First-principles data

Ba<sub>2</sub>ZnHgO<sub>4</sub> [P2/m]
functional: r2SCAN meta-GGA
computed band gap: 2.85 eV

Ni<sub>3</sub>AgCuGa<sub>3</sub> [Pmm2], under an applied pressure of 12 GPa
functional: HSE06 hybrid DFT
computed band gap: 0.00 eV

ScHI2 [R3m], +3% shear strain between [1-100] and [0001]
functional: optB88-vdW
computed band gap: 2.09 eV

O1-NiO2 [P-3m1]
functional: HSE06+D3(BJ)
computed band gap: 2.35 eV

Ru<sub>3</sub>MoN<sub>2</sub> [P3m1]
functional: HSE06 hybrid DFT
computed band gap: 0.00 eV

Ba<sub>2</sub>CdO<sub>3</sub> [I4/mmm], lattice fixed to that of Sr<sub>2</sub>CdO<sub>3</sub>
functional: HSE06 hybrid DFT
computed band gap: 3.25 eV

Zr<sub>5</sub>NiZn<sub>4</sub> [P4/mmm], (001) plane strained biaxially by +1.6%
functional: DFT-LDA
computed band gap: 0.00 eV

CoRuNi2 [Pm]
functional: r2SCAN meta-GGA
computed band gap: 0.00 eV

C5Cl8F4N2O [C2/c]
functional: HSE06 hybrid DFT
computed band gap: 5.73 eV

Ba<sub>2</sub>SrI<sub>6</sub> [P-62m], uniaxial [11-20] strain of +0.8%
functional: LAK
computed band gap: 3.33 eV

Mo2CrRuN4 [P-3m1], P-3m1 order with 18% unlike pairs
functional: HSE12s
computed band gap: 0.00 eV

Sr<sub>3</sub>Zn<sub>4</sub>Si<sub>2</sub> [C2/m], (001) plane strained biaxially by +2.25%
functional: SCAN+rVV10
computed band gap: 0.00 eV